At the G0W0@r2SCAN level, K3HS2O8 (No. 15) shows a minimum direct G0W0 band gap (r2SCAN starting point) of 9.47 eV and an E_g,dir − E_g (G0W0 on r2SCAN) of 0.00 eV.
At the G0W0@r2SCAN level, K4MgZnSn2 (No. 12) (start: r²SCAN) shows a minimum direct G0W0 band gap (r2SCAN starting point) of 1.09 eV and an E_g,dir − E_g (G0W0 on r2SCAN) of 0.28 eV.
At the G0W0@r2SCAN level, CsAgC2 (P42/mmc) shows a minimum direct G0W0 band gap (r2SCAN starting point) of 4.46 eV and an E_g,dir − E_g (G0W0 on r2SCAN) of 0.00 eV.
At the G0W0@r2SCAN level, Rb2PbO3 (Cmc21) (start: r²SCAN) shows a minimum direct G0W0 band gap (r2SCAN starting point) of 3.35 eV and an E_g,dir − E_g (G0W0 on r2SCAN) of 0.02 eV.
According to G0W0@r2SCAN, RbPF6 (P63mc) (start: r²SCAN) has a minimum direct G0W0 band gap (r2SCAN starting point) of 13.28 eV and an E_g,dir − E_g (G0W0 on r2SCAN) of 0.00 eV.
According to G0W0@r2SCAN, LiZrPtGa (No. 216) (start: r²SCAN) has a minimum direct G0W0 band gap (r2SCAN starting point) of 2.13 eV and an E_g,dir − E_g (G0W0 on r2SCAN) of 0.44 eV.